Calculated properties

Task: estimate the r²SCAN result for HfNbMn2 [P4/mmm].
Answer: mean Mn spin magnetic moment including the spin polarization it induces 3.07 Bohr magnetons

Task: estimate the r²SCAN result for Ba2InIrO6 [Fm-3m].
Answer: density of states at the Fermi level with spin-orbit coupling 0.22 per eV per atom

Q: What does r²SCAN give for MnPdAs [P21/m]?
A: The shortest Mn–As bond length is 2.56 angstrom and the shortest Pd–As bond length is 2.59 angstrom.

Q: What does r2SCAN+rVV10 give for C8H8NO9Pr [P-1]?
A: The mean net atomic charge of N from Bader analysis is -1.34 e, the mean net atomic charge of H from Bader analysis is 0.42 e, the mean net atomic charge of Pr from Bader analysis is 2.38 e, the mean net atomic charge of C from Bader analysis is 0.88 e and the mean net atomic charge of O from Bader analysis is -1.27 e.

Q: What does r²SCAN give for AgSc2PuO8 [C2/m]?
A: The formation energy per atom is -2.45 eV/atom.

Q: What does r²SCAN give for Hf5In3 [P4/mmm]?
A: The bulk resistivity times mean free path along the axis where the product is largest is 33.8 ×10⁻¹⁶ Ω m².

Q: What does r2SCAN+U give for LiEuNiF6 [P-31c]?
A: The average volume per atom is 12.5 Å3/atom.

Q: What does r²SCAN give for Pd4AgSe [P21/m]?
A: The L* is 81, the CIELAB red-green coordinate a* is 0.00, the b* (CIELAB color) is 4 and the CIELAB chroma C* is 4.